Calculated properties

* gaseous Cr(C2H4)(CO)5, name: pentacarbonyl(ethylene)chromium: PBE0-D3(BJ)//ωB97X-D3(BJ) (remark: not checked against measurements) electron affinity (adiabatic, anion in loosely held pieces) 1.15 eV, VDE (anion optimizes to a loose complex of fragments) 2.53 eV
* gaseous RhO2, name: rhodium dioxide: ωB97M-V//ωB97X-D3(BJ) adiabatic electron affinity EA_ad 2.73 eV
* gaseous AlCl2(dmp), name: dichloro(3-dimethylaminopropyl)aluminium: CCSD(T)//ωB97X-D3(BJ) (remark: not checked against measurements; the ion is at best metastable; a dipole-bound anion wouldn't show in this basis) adiabatic electron affinity EA_ad -0.58 eV
* gaseous ZrF4(AsH3), name: (arsine)tetrafluorozirconium: r²SCAN-D4//ωB97X-D3(BJ) (remark: not checked against measurements; another form is lower in this method) electron affinity (adiabatic, anion in loosely held pieces) 0.48 eV, VDE (anion optimizes to a loose complex of fragments) 2.03 eV